Calculated properties

Compound	System	Theory	Remark	Electron affinity χ [eV]
Bi₂Se₃	isolated sheet	r²SCAN	-	5.1
ordered AlTe₀.₅Se₀.₅	isolated sheet, same cell size and shape as Ga₂TeSe	DFT-LDA	doubtful	3.9
BiSbS3	sheet, +1.5% uniaxial strain in its plane, at right angles to a shortest lattice vector	GGA-PBE	doubtful	5.4
ordered MoS₁.₅Se₀.₅	isolated sheet, uniaxial Δa/a_0 = -0.75%, with a the shortest lattice vector	GGA-PBE	doubtful	3.9